Calculated properties

Te-site Bi (Bi_Te) (site 2 of 3) in Mg₂Cd₃Se₂Te₃ (Cm, No. 8) (1/9 substitution) was studied in hybrid DFT (HSE06), where its theoretical largest Eg near the Fermi energy equals 1.076 eV and its theoretical energy gap between occupied and unoccupied states equals 0.000 eV.

Within DFT-PBEsol, W3Fe4Ga (Pmmm) (remark: doubtful) is found to have a cell volume per atom of 13 Å^3/atom.